With r²SCAN, we obtain for NdCsO2 (I41/amd, No. 141) a net moment of 0.75 μB/atom.